Computed values

[MEAM (force field)] Pd2Ni3 (C2/m), (100) surface, 7.4 Å film: surface energy = 1.75 J/m²
[DFT (PBE)] WMoN2 (P3m1, trigonal), (11-20) surface plane, 4.4-Å-thick slab: work function = 3.60 eV
[r2SCAN meta-GGA] YSc3Cu4 (Im-3m, cubic): formation energy = -0.25 eV per atom
[DFT (PBE)] NaLiS (F-43m): bulk modulus = 34 GPa